DFT results

aluminum nitride (space group P6_3mc), ordered alloy with O substituting for 1 of 8 N atoms, wurtzite, charge-neutral Al8N7O supercell, space group P1, uniaxial tension along [0001], other stresses relaxed by r2SCAN meta-GGA (remark: the cell distorts with no load, and only one orientation of that was followed; a metastable form, as the cell has a lower one with no load) => volume change (at 13.3% tensile strain) 10.0 %, volume change (at 13.6% tensile strain) 10.4 %
molybdenum (space group Im-3m), ordered alloy with Ge substituting for 1 of 16 Mo atoms, charge-neutral Mo15Ge cell with Pm-3m symmetry, uniaxial tensile loading along [100], all other stress components relaxed to zero by r2SCAN meta-GGA => volume change (at 1% tensile strain) 0.4 %, volume change (at 2.5% tensile strain) 1.1 %, volume change (at 5% tensile strain) 2.1 %, volume change (at 7.5% tensile strain) 3.1 %, volume change (at 10% tensile strain) 3.9 %, volume change (at 12.5% tensile strain) 4.4 %
tungsten carbide (space group P-6m2), WC structure, (0001) biaxial tension, equal in-plane strains, zero out-of-plane normal stress by r2SCAN meta-GGA (remark: past the first instability in r2SCAN) => volume change (at 16% biaxial strain) 29.0 %, volume change (at 18% biaxial strain) 32.6 %, volume change (at 20% biaxial strain) 36.1 %, volume change (at 22% biaxial strain) 38.5 %
aluminum arsenide (space group F-43m), compressed along the [110] axis, cell otherwise free to relax by r2SCAN meta-GGA => volume change (at 12% compressive strain) -7.4 %
Ti2AlN (space group P6_3/mmc), MAX phase, [0001] uniaxial tension, transverse stresses relaxed by r2SCAN meta-GGA => volume change (at 15% tensile strain) 10.8 %, volume change (at 17.5% tensile strain) 12.8 %, volume change (at 20% tensile strain) 15.1 %, volume change (at 22.5% tensile strain) 17.3 %, volume change (at 25% tensile strain) 19.7 %
ruthenium monosilicide (space group Pm-3m), compressed along the [100] axis, cell otherwise free to relax by r2SCAN meta-GGA (remark: past the first instability in r2SCAN) => volume change (at 12% compressive strain) -6.2 %, volume change (at 14% compressive strain) -6.7 %, volume change (at 16% compressive strain) -5.8 %, volume change (at 17% compressive strain) -4.8 %, volume change (at 18% compressive strain) -3.6 %
Al3Sc (space group Pm-3m), L12 structure, in uniaxial strain normal to (110), lateral lattice held by r2SCAN meta-GGA => volume change (at 1.2% tensile strain) 1.2 %, volume change (at 3% tensile strain) 3.0 %, volume change (at 6% tensile strain) 6.0 %, volume change (at 9% tensile strain) 9.0 %, volume change (at 12% tensile strain) 12.0 %, volume change (at 15% tensile strain) 15.0 %
aluminum antimonide (space group F-43m), tensile loading in the [100] direction, uniaxial stress state by r2SCAN meta-GGA => volume change (at 15% tensile strain) 6.9 %, volume change (at 17.5% tensile strain) 8.4 %, volume change (at 20% tensile strain) 10.1 %, volume change (at 22.5% tensile strain) 11.8 %, volume change (at 25% tensile strain) 13.3 %, volume change (at 27.5% tensile strain) 14.9 %
nickel disilicide (space group Fm-3m), fluorite structure, (001)[100] shear, other stress components relaxed by r2SCAN meta-GGA => volume change (at 1.4% shear strain) 0.0 %, volume change (at 3.5% shear strain) 0.1 %, volume change (at 7% shear strain) 0.2 %, volume change (at 10.5% shear strain) 0.4 %, volume change (at 14% shear strain) 0.7 %, volume change (at 17.5% shear strain) 1.1 %
beryllium (space group P6_3/mmc), tensile loading in the [2-1-10] direction, uniaxial stress state by r2SCAN meta-GGA => volume change (at 13.8% tensile strain) 7.8 %, volume change (at 14.4% tensile strain) 7.7 %